ordered Hf0.75Ti0.25P, (11-20) film, t ≈ 7 Å, outermost P atoms replaced with Sb | vdW-DF3-opt2 | near-Fermi-level density of states (DOS, window half-width ≈ 0.2 eV) 0.674 states/eV per atom